At the PBE level, the (11-20) surface of Mo2N (R-3m) (4.4 Å film) shows an average nearest-neighbor distance of 1.987 Å, a vertical distance between the film's topmost and bottommost nuclei of 3.353 Å and a smallest interatomic separation of 1.952 Å.
At the PBE+D3(BJ) level, tellurium at the iodine position (TeI) (4-fold site) in Li₄SrSe₂I₂ (P4/mmm, #123) (1 in 8) shows a M_tot per cell of 1 μB and a largest atomic spin magnetic moment of 0.686 μB.
At the PBE+D3(BJ) level, SrBiSbO₆ (P312, #149) shows a computed band gap of 1.73 eV.
According to LDA, Ta substituting for V in VRu2Fe (Fm-3m) (25% Ta) has a density of states N(E) averaged over approximately EF ± 0.4 eV of 0.975 states/eV per atom, a spin polarisation in the vicinity of the Fermi level of -17.22 %, a M_tot per cell of 16.68 μB and a largest atomic spin magnetic moment of 2.944 μB.
At the WC level, the (010) facet of FeB-type LaSi (Pnma, #62) (6.0 Å film) shows a density of states N(E) averaged over approximately EF ± 0.2 eV of 1.087 states/eV per atom.
At the LDA level, zinc at the gallium position (ZnGa) in Ti₂Ga (P6₃/mmc, #194) (1 in 12) shows a density of states N(E) averaged over approximately EF ± 0.4 eV of 1.130 states/eV per atom.
At the WC level, a neutral Li-on-Mg antisite in LiMgAs (F-43m) (48-atom cell, from the pure elements) (remark: doubtful: it includes the strain energy of another functional's geometry) shows a defect formation enthalpy ΔHf of 0.80 eV.
According to PBE, the (100) surface of YFe2B2 (I4/mmm) (3.6 Å film) has a density of states N(E) averaged over approximately EF ± 0.2 eV of 0.725 states/eV per atom, a spin polarisation in the vicinity of the Fermi level of -34.84 % and a largest atomic spin magnetic moment of 1.992 μB.
At the PBE+D4 level, the (110) facet of 3C-GaP (7.7 Å film) shows an ionisation energy of 5.36 eV. Measurements on it find an ionisation energy of 5.98 eV (single crystal, (110) face, 1x1 surface).
According to MACE-MPA-0 (machine-learned potential), ZnCd₃SSeTe₂ (Pmm2, #25) has a shear modulus (VRH average) of 15.53 GPa, a polycrystalline Young's modulus (Hill) of 41.58 GPa, a frequency of the highest optical mode at Γ in the computed cell of 241.8 cm⁻¹, a Cd₄SSeTe₂–Zn₄SSeTe₂ mixing energy (Pmm2 endmembers as reference) of 4.690 meV atom⁻¹, a ν (Hill average) of 0.339 and a speed of sound (longitudinal, polycrystalline) of 3.491 km/s.
According to LDA, a neutral missing aluminum atom (VAl) in AlF₃ (Pm3̄m, #221) (32-atom cell) has a computed largest spacing between adjacent energy levels near the Fermi level of 7.203 eV and a computed E_gap (HOMO-LUMO) of 0.226 eV. Measurements on undoped AlF3 (R-3c) find a band gap of 11.0 eV (approximate value).
At the PBEsol level, the (110) facet of TaP (I4₁md, #109) (5.9 Å film) shows a surface energy of 2.61 J/m².
According to AM05, Mg₂HfSiAs₄ (I4̄, #82) (remark: doubtful: it includes the strain energy of another functional's geometry) has a heat of formation of -0.32 eV per atom.
According to PET-OMat-S (machine-learned potential), arsenic at the tin position (AsSn) (next to 3 Au and 3 Cu) in Au₃CuSn₄ (P3̄m1, #164) (1 in 16) has a ΔE_sub of 0.68 eV.
At the PET-OMat-S (machine-learned potential) level, Ta substituting for Hf in HfNb2CN2 (P-3m1) (1 in 4) shows a ΔE_sub of 1.88 eV.
At the PBEsol level, the (0001) facet of NiSi₂ (P3̄m1, #164) (5.3 Å film) shows an average nearest-neighbor distance of 2.424 Å, a vertical distance between the film's topmost and bottommost nuclei of 3.556 Å and a smallest interatomic separation of 2.424 Å.
At the PBEsol level, BaSrHfTiO₆ (I4̄, #82) shows an electron effective mass m* of 0.65 m₀.
According to LDA, ScGaIn₂O₆ (R3, #146) has a K0 of 195 GPa.
At the PBE+D3(BJ) level, a 2D form of 3R-TaS₂ (1 layer) shows a density of states N(E) averaged over approximately EF ± 0.2 eV of 0.746 states/eV per atom.
According to PBE+D3, a neutral interstitial lithium atom (Liᵢ) in gamma-MgH₂ (24-atom cell, H-rich) (remark: doubtful: it includes the strain energy of another functional's geometry) has a defect formation enthalpy ΔHf of 1.11 eV.
At the r2SCAN level, the (100) surface of CaLaAlO4 (I4mm) (9.3 Å film) shows a surface energy of 1.46 J/m².
According to HSE06@PBE, the (100) surface of GaAl2As3 (I-4m2) (4.1 Å film) has an ionisation energy of 5.92 eV.
According to vdW-DF-C09, the (100) facet of GeSiO₄ (P4̄2₁m, #113) (6.5 Å film) has an electron affinity of 5.62 eV.
According to r2SCAN, Pt₃CoGe₂Si₂ (Pm, #6) has a density of states N(E) averaged over approximately EF ± 0.4 eV of 0.270 states/eV per atom.